- ordered Hf₀.₂₅Zr₀.₅Ti₀.₂₅O₂ (C222, #21): DFT-HSE06 calculated band gap 4.58 eV
- ordered Sn₀.₂₅Ge₀.₅Si₀.₂₅O₂ (Cmmm, #65): rigid-ion Morse (force field) (remark: without LO-TO splitting) top zone-centre optical mode 969 cm-1